First-principles data

Si0.5Ge0.5(100), with OH on each dimer's Si and H on its Ge, on alternate sides of the row, band of the antisymmetric Hf-N stretch of N bonded to two C and Hf (mixed with the rock of CH3 bonded to N; symmetric N-C stretch of CH3 bonded to N; 2 modes per cell) at the reacting site after the step O-H* + Hf(NMe2)4 → O-Hf(NMe2)3* + HNMe2, 1.2 nm² cell | DFT-PBEsol (remark: not checked against measurements; one random arrangement of the alloy; the product may have lower forms) | infrared intensity I_⊥ (per cell, field perpendicular to the surface plane): 1.1 km/mol
reaction SiCl4* → SiCl3* + Cl* on Si-terminated PtSi(011) (axes b < a < c) precovered with 3.8 PF3 per nm², cell cross-section 1.58 nm^2 | r²SCAN+rVV10//rev-vdW-DF2 (remark: the same calculation in rev-vdW-DF2 missed its lab check on clean surfaces' barriers; the layer has a lower arrangement that the search missed; the barrier may be too high, as the path starts above the reactants' lowest state; the surface itself rearranges; the layer rearranges into a higher form than its reference, and a lower one may exist) | activation energy from the adsorbed reactant: 1.22 eV | saddle-point energy with respect to the gaseous reactant: 0.79 eV
rutile SnO2, clean (110) surface, ordered monolayer of the carboxylic acid C19H38O2 (R-COOH → RCOO* + H*, R = octadecyl, H* on a surface anion), 4.66 molecules per square nanometre, with 2 in the computational cell | optB88-vdW on rev-vdW-DF2 geometries (remark: this kind of calculation missed its lab check; sensitive to the slab's thickness; such changes were mostly too negative; not every molecule is bonded to the surface; protons moved, so the layer isn't quite the equation's product) | coating-induced vacuum level shift without band bending: -2.08 eV
shorted metal-ferroelectric-metal structure of Pca2_1 Hf0.5Zr0.5O2(001) with Zr-terminated ZrB2(0001) as top and bottom electrodes, 8 cation layers thick, ordered alloy, AlB2-type ZrB2 strained to match the film, abrupt interfaces, single domain, polarization relative to cubic fluorite | LDA on r²SCAN+rVV10 geometries (remark: not checked against measurements; the film became distorted at an interface) | E_z in the film (+z along the out-of-plane polarization): -3.4 MV/cm
cubic CdTe, Cl interstitial | hybrid DFT (HSE06) (remark: a lower state may be missing; this method missed its lab check) | most positive stable charge state: 1 e | lower end of the stable charge-state range: -1 e
an O vacancy near the interface of amorphous La2O3 on amorphous HfO2, 4.1 Å into the amorphous HfO2 from interface 2, at a site bonded to 3 Hf, Fermi level at the VBM of amorphous La2O3, against O2 molecules | HISS (remark: one site in one model; not checked against measurements) | formation energy for a defect charge of +1: 3.18 eV | formation energy for a defect charge of 0: 6.84 eV | formation energy for a defect charge of -1: 11.67 eV | formation energy for a defect charge of -2: 16.44 eV
the first intermediate in the aqueous cleavage of the Ge-Ge bond of Ge(OGeH3)2(GeH3)-GeH3 (a cluster model of germanium under its native oxide) by water, 3 further explicit waters, in pure water, associative path; at this point: adduct | ωB97M-V/SMD//B3LYP-D4 | Ge(central)–Ge(leaving) Wiberg index: 0.92 | charge of the central Ge in Knizia's intrinsic atomic orbital scheme: 0.90 e | IAO partial charge of the leaving germanium atom: 0.23 e
amorphous HfO2 with 6.7 F per nm², Cl atom (bonded to Zr, and to Hf of the surface; one of 2 alike) of intact adsorbed ZrCl4, coverage 0.84 per nm² | HSE06 ΔSCF on r²SCAN+rVV10 geometries (remark: not checked against measurements; one small patch, and a learned potential made the glass; the surface is metastable, as it has a lower form; a bond of the surface opens) | Cl 2p3/2 binding energy minus that of Cl bonded to Zr in gaseous ZrCl4: -1.07 eV
the reaction Rh(acac)(CO)2* → Rh(CH3C(O)CHC(CH2)O)(CO)2* + H* on Rh(100), acac: acetylacetonate | optB88-vdW//rev-vdW-DF2 (remark: the same calculation in rev-vdW-DF2 missed its lab check) | activation energy from the adsorbed reactant: 0.53 eV | saddle-point energy with respect to the gaseous reactant: -3.47 eV
zinc blende GaP [F-43m], Cd incorporated on the Ga sublattice neighboring O incorporated on the P sublattice, charge -1, spin 1/2, about C3v symmetry, nucleus: Cd with 1 O at 2.43 Å and 3 P at 2.52 Å, part of the defect, 3.49 Å from the atom with the most spin | DD-PBE0 on HSE06 geometries (remark: this charge is never the stable one; probably depends on the cell's size) | N↑ − N↓ in the atom's Voronoi cell: 0.054 electrons
the aqueous cleavage of the Si-C bond of SiF3-CF3 (a cluster model of a low-k film, as made or after a plasma) by HF, 3 further explicit waters, etchant at 1 mol/L, associative path | PBE0-D3(BJ)/SMD//B3LYP-D4 (remark: this method missed its lab check) | ΔG of the reactant complex vs. separated reactants (25 °C): 33.8 kJ/mol | free energy of the adduct intermediate relative to the isolated reactants at 25 °C: -44.6 kJ/mol | ΔG‡_TS2 vs. infinitely separated reactants, Si-O formation, Si-C scission and H transfer, 25 °C: 76.7 kJ/mol | G_rel of the product complex (25 °C, reference: infinitely separated reactants): -142.0 kJ/mol
the reaction RuHCl3* + H* → RuCl3* + H2* on Al/Ru-terminated RuAl(110) | harmonic transition-state theory on optB88-vdW//rev-vdW-DF2 (remark: the same calculation in rev-vdW-DF2 missed its lab check on barriers; the path's real top is probably higher; probably too high; only an estimate, as no saddle converged) | log10 k_fwd (s⁻¹ per site, unit coverages) at 200 °C: 4.4 | log10 k_fwd (s⁻¹ per site, unit coverages) at 300 °C: 6.2 | log10 k_fwd (s⁻¹ per site, unit coverages) at 400 °C: 7.4 | log10 of the reverse rate constant in s⁻¹ at 300 °C, per site at unit coverages: 11.7